Computed values

Mg2VO4 in Fd-3m, Na substituting for Mg, 1 in 8
functional: DFT-PBEsol
substitution energy: 1.25 eV

Ni7Al in Fm-3m, Cd substituting for Al, 1 in 4
functional: r2SCAN+rVV10
substitution energy: 2.41 eV

fluorite-type AuIn2, Ir_In, 1 of 16 replaced
functional: MS-B86bl
remark: doubtful: it includes the strain energy of another functional's geometry
substitution energy: 2.31 eV

Ag2HgSnS2Te2 in Fmm2, Cd_Ag, 1 of 8 replaced
functional: hybrid DFT (HSE06)
remark: doubtful: it includes the strain energy of another functional's geometry
substitution energy: -0.22 eV

BaAu2O2 in Fddd, Sr_Ba, 1 of 6 replaced
functional: r2SCAN+SOC
substitution energy: 0.20 eV

In7AlAs5Sb3 in Pm, Ge_Sb (site 1 of 3), 1 of 6 replaced
functional: MS0
remark: doubtful: it includes the strain energy of another functional's geometry
substitution energy: 0.97 eV

Sc2ZnAl2 in P4/mbm, Ga_Al, 1 of 16 replaced
functional: DFT (r2SCAN)
substitution energy: -0.42 eV

CdSn3Te4 in P4/mmm, Sb substituting for Sn (site 1 of 2), 1 in 12
functional: MACE-MPA-0 (machine-learned potential)
substitution energy: 0.51 eV

TiIr3 in P63/mmc, V substituting for Ti, 1 in 6
functional: TM
remark: doubtful: it includes the strain energy of another functional's geometry
substitution energy: 0.61 eV

In4GaAlN6 in R3, Ge_In (site 2 of 2), 1 of 8 replaced
functional: PET-OMat-S (machine-learned potential)
substitution energy: 0.54 eV

HfFeRhIn in F-43m, Pb_In, 1 of 8 replaced
functional: SevenNet-l3i5 (machine-learned potential)
substitution energy: 1.02 eV

SnZnCrSe4 in Imma, Ge_Sn, 1 of 4 replaced
functional: DFT-PBEsol
substitution energy: 0.14 eV

ScPd9Ag2 in P4/mmm, Cu_Ag, 1 of 8 replaced
functional: PET-OMat-S (machine-learned potential)
substitution energy: -0.05 eV

Mg5Ni in P-62m, Sn_Mg (next to 10 Mg and 2 Ni), 1 of 30 replaced
functional: DFT (LDA)
remark: doubtful: it includes the strain energy of another functional's geometry
substitution energy: -0.70 eV

KTaO3 (KTO) in C2/m, Hf_Ta, 1 of 6 replaced
functional: DFT-PBEsol
remark: doubtful: two programs disagree under PBEsol
substitution energy: 1.09 eV

CsCl-type RhIn in Pm-3m, Cr_Rh, 1 of 16 replaced
functional: DFT-PBEsol
substitution energy: 1.77 eV